Compound & Space group & Case & Functional & Remark & Formation energy from the elements [eV atom⁻¹] \\
\hline
MgSe2 & P-3m1 & - & DFT-r2SCAN & doubtful: it includes the strain energy of another functional's geometry & -0.5 \\
CaPtSb2 & P4/nmm & - & DFT-HSE06 & doubtful: it includes the strain energy of another functional's geometry & -0.7 \\
YCuAlGa & Cmc2$_1$, No. 36 & - & DFT-HSE06 & - & -0.5 \\
ZnIn$_2$GeO$_6$ & R3, No. 146 & - & DFT-PBEsol & - & -1.6 \\
GeSi$_7$C$_2$ & Cm, No. 8 & - & PET-OMat-S (machine-learned potential) & - & 0.2 \\
Ba$_2$ZnHgO$_4$ & P2/m, No. 10 & - & DFT-PBEsol & - & -1.8 \\
MnFe$_3$PtNi & Pm, No. 6 & - & BLYP & doubtful: it includes the strain energy of another functional's geometry & 0.1 \\
Ge$_3$O$_4$ & Pbam, No. 55 & - & r2SCAN+rVV10 & doubtful: it includes the strain energy of another functional's geometry & -1.5 \\
TaNbN2 & Pm & Pm order with 42% unlike pairs & DFT-HSE06 & doubtful: it includes the strain energy of another functional's geometry & -1.3 \\
TaNbRu$_4$Co$_2$ & Pmm2, No. 25 & - & TM & doubtful: it includes the strain energy of another functional's geometry & -0.2 \\
CsRbF$_4$ & I4$_1$/amd, No. 141 & - & DFT-PBEsol & - & -1.8 \\
Ni$_2$NbGe$_2$ & I4/mmm, No. 139 & - & rev-vdW-DF2 & doubtful: it includes the strain energy of another functional's geometry & -0.3 \\